HCO adsorbed on Al/Co-terminated CoAl(110) precovered with 3.3 Al(CH3) per nm², 0.91 nm² cell / rev-vdW-DF2 / nearest surface Co distance from adsorbate C: 1.86 Å / nearest surface Al distance from adsorbate C: 2.49 Å / nearest surface Al distance from adsorbate O: 1.94 Å / nearest surface Co distance from adsorbate O: 2.06 Å / r(C–H) within the adsorbate: 1.11 Å / r(C–O) within the adsorbate: 1.37 Å